First-principles data

CH2CHCHCH on Rh(100) by rev-vdW-DF2 (remark: this method missed its lab check) -> formation energy (against CH4(g) and H2(g)) 2.58 eV